DFT results

compound, system, functional, remark, result
clean (111) facet of Cu₂O, "ordered monolayer of the sulfonic acid C8H18O3S (R-SO3H → RSO3* + H*, R = octyl, H* on a surface anion), Γ = 4.84 molecules nm⁻², 3/cell", rev-vdW-DF2, "not checked against measurements; a non-stoichiometric surface may be more stable; not every molecule is bonded to the surface; protons moved, so the layer isn't quite the equation's product; includes a rearrangement of the surface", reaction energy per molecule relative to the uncoated surface and gas-phase molecules (negative = favorable) -2.16 eV; monolayer formation energy per unit area from the uncoated surface and the gas (negative if favourable) -10.4 eV/nm²
pristine (0001) facet of Ru, "ordered monolayer of the carboxylic acid C13H26O2 (R-COOH → RCOO* + ½ H2, R = dodecyl), Γ = 4.54 molecules nm⁻², 2/cell", optB88-vdW on rev-vdW-DF2 geometries, not checked against measurements, reaction energy per molecule relative to the uncoated surface and gas-phase molecules (negative = favorable) -2.82 eV
pristine (111) facet of Cu, "ordered monolayer of the thiol C12H26S (R-SH → RS* + ½ H2, R = dodecyl), Γ = 4.55 molecules nm⁻², 1/cell", BEEF-vdW on rev-vdW-DF2 geometries, not checked against measurements; without the metal adatoms that real thiolates bind, reaction energy per molecule relative to the uncoated surface and gas-phase molecules (negative = favorable) -1.48 eV
bare Mo(110), "ordered monolayer of the amine C12H27N (R-NH2 → RNH2*, R = dodecyl), 4.09 molecules per nm², 2 per cell", r2SCAN+rVV10 on rev-vdW-DF2 geometries, not checked against measurements, reaction energy per molecule relative to the uncoated surface and gas-phase molecules (negative = favorable) -2.08 eV; work function Φ of the uncoated substrate 4.77 eV